First-principles data

Within r²SCAN ΔSCF on r²SCAN+rVV10 geometries, a surface Ti atom (bonded to 5 N, and to Se of the adsorbate; 0.1 Å below the adsorbate-free surface's top heavy atom) beside intact adsorbed H2Se on clean TiN(100) slab (adsorbed at a surface density of 0.86 × 10¹⁴ per cm²) (remark: its lab check passed, but had no case like this) is found to have a Ti 2p3/2 BE shift from the substrate signal of 0.06 eV, an initial-state contribution to the Ti 2p3/2 core-level shift relative to the substrate peak of 0.13 eV and a final-state contribution to the Ti 2p3/2 core-level shift relative to the substrate peak of -0.07 eV.

Within r²SCAN ΔSCF on r²SCAN+rVV10 geometries, a Ti atom (in I2Ti; bonded to 2 I, and to 2 O of the surface) of the adsorbed product of the step O-H* + O-TiI3* → (O)2TiI2* + HI (earlier: TiI4 binds at O-H and loses I as HI) on hydroxylated anatase TiO2(001), with 4.7 terminal OH per nm² (coverage 0.78 per nm²) (remark: its lab check passed, but had no case like this; the real surface's full reconstruction is left out; the product may have lower forms; less sure for a transition metal in a compound) is found to have a Ti 2p3/2 BE shift from the substrate signal of -0.97 eV, an initial-state contribution to the Ti 2p3/2 core-level shift relative to the substrate peak of -0.94 eV and a final-state contribution to the Ti 2p3/2 core-level shift relative to the substrate peak of -0.03 eV.

A surface Ti atom (bonded to 8 Si, and to Cl of the adsorbate; 0.1 Å above the adsorbate-free surface's top heavy atom; one of 2 alike) beside intact adsorbed MoOCl4 on clean C54-TiSi2(001) (adsorbed at a surface density of 0.64 × 10¹⁴ per cm²) was studied in RPBE ΔSCF on r²SCAN+rVV10 geometries (remark: its lab check passed, but had no case like this; the thin slab distorts; the surface is metastable, as it has a lower form; partly dissociated, with a bond stretched by over 18%; at best metastable, as a reacted form is lower), where its Ti 2p3/2 BE shift from the substrate signal equals 0.58 eV.